Simulation summary

Crystal; Symmetry; Case; Method; Result
ThW2O8; C2/c; -; r²SCAN; mean atomic volume 15.4 Å³/atom
Mg4Ag3; I4/mmm; -; r²SCAN; "electrical resistivity of a square nanowire 8 nm wide at 300 K (r2SCAN, with any SOC correction) 14.1 micro-ohm cm; electron Drude lifetime τD at T = 300 K from r2SCAN, with spin–orbit correction if any 18.5 fs; ρph(77 K) from Ziman's formula (r2SCAN, with any SOC correction) 0.83 micro-ohm cm; unscreened plasma frequency (r2SCAN, spin-orbit corrected where applicable) 7.74 eV; phonon-limited TCR at 300 K (r2SCAN, including any SOC correction) 0.355 % per K; ratio of the resistivity along the least conductive direction to that along the most conductive 1.05"
K2MgTe2; Ibam; -; r²SCAN; "BTE-calculated LTC along the a axis at 300 K using r2SCAN 0.74 W m-1 K-1; phonon thermal conductivity along b at 300 K from r²SCAN Boltzmann transport calculations 0.54 W m-1 K-1; c-axis lattice thermal conductivity at 300 K from the Boltzmann transport equation with r2SCAN 1.15 W m-1 K-1; MFP below which phonons contribute 50% of κ_lat at 300 K (r²SCAN, BTE) 14.0 nm; Tr(κL)/3 of the isotopically pure material at 300 K (BTE, r2SCAN functional) 0.83 W m-1 K-1; 4-phonon to total scattering rate ratio for heat-carrying modes (phonon BTE, r2SCAN, 300 K) 16.1 %"
Pt2ZnGa; P4/mmm; (112) surface; r2SCAN+rVV10; work function 4.71 eV
TaI2Br2; Immm; -; r2SCAN+rVV10; "BTE-calculated LTC along the a axis at 300 K using r2SCAN 3.85 W m-1 K-1; phonon thermal conductivity along b at 300 K from r²SCAN Boltzmann transport calculations 0.75 W m-1 K-1; c-axis lattice thermal conductivity at 300 K from the Boltzmann transport equation with r2SCAN 0.56 W m-1 K-1; MFP below which phonons contribute 50% of κ_lat at 300 K (r²SCAN, BTE) 20.6 nm; Tr(κL)/3 of the isotopically pure material at 300 K (BTE, r2SCAN functional) 1.73 W m-1 K-1; 4-phonon to total scattering rate ratio for heat-carrying modes (phonon BTE, r2SCAN, 300 K) 18.5 %"
Li3Pd4Sb; I4/mmm; -; r2SCAN+rVV10; bulk elastic modulus 104 GPa
Hf3GaO; Cmcm; -; r2SCAN, from the optical spectrum; conduction-electron plasma energy 3.80 eV
A15 Ti3Pt; -; -; r2SCAN, from the Fermi surface; mean plasma frequency 3.15 eV